r2SCAN predicts that Nb2VCoP2 (space group Pmc2_1) has a bulk modulus of 235 GPa.

r2SCAN gives ScCrTe3 (space group Fddd) a net magnetic moment of 0.6 μB per atom.

r2SCAN predicts that SrNpF6 (space group P2_1/m) has a theoretical least direct gap of 1.54 eV.

r2SCAN+U predicts that KCoO2 (space group P3121) has a theoretical band gap of 1.9 eV.

r2SCAN predicts that NiV2S4 (space group C2/m) has a largest atomic moment of 1.57 μB, a magnetisation of 0.21 T, a size of the spin polarisation at Fermi level of 100 % and a lead of parallel spins over the best other order of -61 meV per magnetic atom.

r2SCAN+rVV10 gives LiSnTeI (space group P4/nmm) a volume of 30 Å³ per atom.

r2SCAN+rVV10 predicts that Ti2Ta3HgF2 (space group C2/m) has a formation energy of -1.2 eV per atom.

r2SCAN gives Mg2ScTaO6 (space group R3) a volume of 11 Å³ per atom.

PBE gives NaCaBi (space group P4/nmm) a density of 4.09 g/cm³ and a cohesive energy of 2.43 eV/atom.

PBE gives CsMnFeS3 (space group C222_1) a largest atomic moment of 2.78 μB and a magnetisation of 0.00 T.

r2SCAN+rVV10 predicts that LiEuPSe4 (space group Ama2) has a largest atomic moment of 6.83 μB, a magnetisation of 0.00 T and a lead of parallel spins over the best other order of -3 meV per magnetic atom.

r2SCAN predicts that CaCu2Ga (space group Pnma) has a net magnetic moment of 0.0 μB per atom.

r2SCAN+U predicts that LiNi4FeF12 (space group I41md) has a volume of 11 Å³ per atom.

PBEsol+DMFT at 600 K, paramagnetic predicts that Cd2FeO4 (space group Pbam) (double counting: following, kelvin: 600) has a gap of the paramagnet by DMFT of 0.0 eV, a paramagnet's largest lasting local moment along one axis by DMFT of 3.9 μB and a largest instantaneous local moment along one axis by DMFT of 4.04 μB.

r2SCAN+U gives Co2F7 (space group P-1) a volume of 12 Å³ per atom.

r2SCAN gives LaRu2B2 (space group Fddd) (no spin) a volume of 15 Å³ per atom.